Simulation summary

Task: estimate the rev-vdW-DF2 result for the band of the rock of CH3 bonded to Si (mixed with the motion of the slab's own bonds; the 3rd highest in wavenumber of 3 such; one mode per cell) at the reacting site after the step O-H* + SiMe3Cl → O-SiMe3* + HCl on amorphous SiO₂ slab bearing 4.1 OH per square nanometer of surface (supercell cross-section 1.5 nm²) (remark: such values missed their lab check in r2SCAN+rVV10; one small patch, and a learned potential made the glass; the product may have lower forms; less sure, as it couples to atoms that were held).
Answer: harmonic wavenumber 646 cm-1